DFT results

compound	space group	system	method	average nearest-neighbor distance [angstrom]	geometric slab thickness excluding atomic radii [angstrom]	shortest interatomic contact [angstrom]
ordered CoGa₀.₅Al₀.₅ (110)	Fm3̄m	4.0 Å thick	DFT (PBEsol)	2.457	2.468	2.455